When the gas-phase reaction Rh(EtCp)(chd) + H2 → RhH(chd) + EtCpH (chd: 1,3-cyclohexadiene) is calculated with ωB97M-V//PBE0-D3(BJ) (remark: not checked against measurements; the saddle lies below the separated products; oxidative addition wasn't searched), the enthalpy of activation at 298 K (one step, relative to separated reactants) is 191.7 kJ/mol, the Δ‡G (one step, 298 K, 1 bar, from separated reactants) is 225 kJ/mol, the Δ‡G (one step, 500 K, 1 bar, from separated reactants) is 249 kJ/mol and the Δ‡G (one step, 700 K, 1 bar, from separated reactants) is 273 kJ/mol.
When the gas-phase reaction Al(MeCp)(CH3)2 → AlH(CH3)2 + cyclo[C(CH2)CHCHCHCH] is calculated with ωB97M-V//PBE0-D3(BJ) (remark: this method missed its lab check on main-group barriers; the saddle lies below the separated products; a bond opens before this saddle, over an unknown barrier), the ΔH‡ at 298 K for one step is 190.9 kJ/mol.
We ran optB88-vdW//PBE0-D3(BJ) on the gas-phase reaction Al(Me-amd)(CH3)2 → Al(CH3)3 + CH3NCNCH3 (Me-amd: N,N'-dimethylacetamidinate) (remark: the same calculation in ωB97M-V missed its lab check on main-group barriers; the saddle lies below the separated products; a bond opens before this saddle, over an unknown barrier) and found that its ΔH‡ at 298 K for one step is 223.6 kJ/mol.
When the gas-phase protolysis Ni(acac)2 + HCl → Ni(acac)Cl + Hacac (Hacac: acetylacetone (enol), acac: acetylacetonate) is calculated with r²SCAN-D4//ωB97X-D3(BJ) (ωB97X-V for some structures) (remark: the same calculation in ωB97M-V missed its lab check on activation energies; the saddle lies below the separated products; a ground state's spin is unsure), the ΔH‡(298 K) relative to separated reactants on the triplet surface is -29.8 kJ/mol.
When the gas-phase reaction TaCl4(NiPr2) → TaHCl4 + iPrN=CMe2 is calculated with PBE0-D3(BJ) (remark: not checked against measurements; the saddle lies below the separated products), the enthalpy of activation, ΔH‡, at T = 298 K for one step is 184.0 kJ/mol and the Δ‡S (one step, 298 K, 1 bar) is -10 J/(mol K).
When the ligand-exchange reaction CpNi(allyl) + SiH₂Cl₂ → CpNiH + SiHCl₂CH₂CHCH₂ in the gas phase is calculated with r²SCAN-D4//ωB97X-D3(BJ) (remark: not checked against measurements; the saddle lies below the separated products; part of the path wasn't followed, so the barrier may be higher), the singlet TS enthalpy relative to isolated reactants (T = 298 K) is 83.6 kJ/mol.
When the gas-phase reaction Zr(NEtMe)4 → ZrH(NEtMe)3 + MeN=CHMe is calculated with ωB97M(2)//PBE0-D3(BJ) (remark: not checked against measurements; the saddle lies below the separated products), the enthalpy of activation, ΔH‡, at T = 298 K for one step is 153.2 kJ/mol.
We ran ωB97M(2)//PBE0-D3(BJ) on the gas-phase reaction Al(N(CH3)2)2Cl → AlH(N(CH3)2)Cl + CH3NCH2 (remark: the same calculation in ωB97M-V missed its lab check on main-group barriers) and found that its ΔH‡ at 298 K for one step is 180.2 kJ/mol.
We ran PW6B95-D3(BJ)//ωB97X-D3(BJ) on the gas-phase ligand exchange SiCl4 + SiH2Cl2 → SiHCl3 + SiHCl3 (remark: not checked against measurements) and found that its singlet TS enthalpy relative to isolated reactants (T = 298 K) is 169.9 kJ/mol.
When the gas-phase reaction GaCl2(OiPr) → GaCl2(OH) + propene is calculated with ωB97M-V//PBE0-D3(BJ) (remark: not checked against measurements), the enthalpy of activation, ΔH‡, at T = 298 K for one step is 240.2 kJ/mol, the ΔG^‡ for one step at 298 K, 1 bar is 238 kJ/mol, the ΔG^‡ for one step at 500 K, 1 bar is 237 kJ/mol and the ΔG^‡ for one step at 700 K, 1 bar is 235 kJ/mol.
We ran CCSD(T)//PBE0-D3(BJ) on the gas-phase reaction Si(NMe2)3(NEtMe) → SiH(NMe2)3 + MeN=CHMe (remark: not checked against measurements) and found that its enthalpy of activation, ΔH‡, at T = 298 K for one step is 312.0 kJ/mol.
When the gas-phase reaction MoCl5 + HF → MoFCl4 + HCl is calculated with ωB97M(2)//PBE0-D3(BJ) (remark: not checked against measurements; the barrier from the reactants' complex may be much higher), the enthalpy of activation at 298 K (one step, relative to separated reactants) is 20.0 kJ/mol.
We ran PBE0-D3(BJ) on the gas-phase reaction ZrCp2Cl2 + HF → ZrCp2FCl + HCl (remark: not checked against measurements; the barrier from the reactants' complex may be much higher) and found that its enthalpy of activation at 298 K (one step, relative to separated reactants) is 10.7 kJ/mol and its single-step activation entropy from isolated reactants at T = 298 K, p = 1 bar is -153 J/(mol K).
We ran r²SCAN+rVV10//PBE0-D3(BJ) on the gas-phase reaction BH2N(C(CH3)(NCH3))(CH3) → CH3NC(CH3)NCH2 + BH3 (remark: the same calculation in ωB97M-V missed its lab check on main-group barriers; the saddle lies below the separated products) and found that its ΔH‡ at 298 K for one step is 128.5 kJ/mol.
We ran CCSD(T)//PBE0-D3(BJ) on the gas-phase reaction TiCp2HMe → TiCp2 + CH4 (remark: not checked against measurements; the products need a change of spin) and found that its enthalpy of activation, ΔH‡, at T = 298 K for one step is 68.4 kJ/mol.
We ran ωB97M-V//ωB97X-D3(BJ) on the gas-phase addition WOCl4 + N2H4 → W(NH2NH)(OH)Cl4 (remark: not checked against measurements) and found that its singlet TS enthalpy relative to isolated reactants (T = 298 K) is 38.5 kJ/mol.
We ran ωB97M-V//ωB97X-D3(BJ) on the gas-phase reaction WF6 + Si(OSiH3)3 → WF5 + SiF(OSiH3)3 (second reactant: a molecular model of an E′ centre, which is a threefold Si with an unpaired electron; surface modeled: silica) (remark: not checked against measurements; strong spin-orbit coupling is left out) and found that its enthalpy of the doublet transition state relative to the separated reactants at 298 K is -1.7 kJ/mol.
When the gas-phase reaction SeH(tBu) → SeH2 + Me2C=CH2 is calculated with ωB97M(2)//PBE0-D3(BJ) (remark: not checked against measurements; the program warned about an electronic state), the enthalpy of activation, ΔH‡, at T = 298 K for one step is 236.4 kJ/mol.
We ran r²SCAN-D4//ωB97X-D3(BJ) on the gas-phase ligand exchange WF6 + SiH2I2 → WF5I + SiH2FI (remark: not checked against measurements) and found that its singlet TS enthalpy relative to isolated reactants (T = 298 K) is 119.4 kJ/mol.
When the gas-phase reaction cyclo[C(CH3)(SiCl3)CHCHCHCH] → cyclo[C(CH2)CHCHCHCH] + SiHCl3 is calculated with PBE0-D3(BJ) (remark: the same calculation in ωB97M-V missed its lab check on main-group barriers), the ΔH‡ at 298 K for one step is 323.2 kJ/mol and the ΔS‡ at 298 K and 1 bar for one step is -5 J/(mol K).
We ran optB88-vdW//ωB97M-V on the gas-phase reaction SiClI3 → SiClI + I2 (remark: the same calculation in ωB97M-V missed its lab check on main-group barriers) and found that its ΔH‡ at 298 K for one step is 249.4 kJ/mol.
When the gas-phase reaction InEt2(hmds) → InHEt(hmds) + C2H4 (hmds: bis(trimethylsilyl)amido) is calculated with ωB97M-V//PBE0-D3(BJ) (remark: not checked against measurements), the enthalpy of activation, ΔH‡, at T = 298 K for one step is 177.8 kJ/mol, the ΔG^‡ for one step at 298 K, 1 bar is 182 kJ/mol, the ΔG^‡ for one step at 500 K, 1 bar is 183 kJ/mol and the ΔG^‡ for one step at 700 K, 1 bar is 185 kJ/mol.
We ran CCSD(T)//PBE0-D3(BJ) on the gas-phase reaction P(NEt2)3 → PH(NEt2)2 + EtN=CHMe (remark: not checked against measurements) and found that its enthalpy of activation, ΔH‡, at T = 298 K for one step is 259.2 kJ/mol.
We ran PBE0-D3(BJ) on the gas-phase reaction WEt6 + NH3 → WEt5(NH2) + C2H6 (remark: not checked against measurements; the barrier from the reactants' complex may be much higher) and found that its enthalpy of activation at 298 K (one step, relative to separated reactants) is 63.6 kJ/mol and its single-step activation entropy from isolated reactants at T = 298 K, p = 1 bar is -155 J/(mol K).